DFT results

Q: What does r²SCAN give for the (110) face of cubic chromium monogermanide (CrGe) [P2<sub>1</sub>3]?
A: The work function is 4.69 eV.

Task: estimate the PBEsol result for the (10-10) surface of Zr2Nb3Fe7 [P-3m1].
Answer: work function 3.97 eV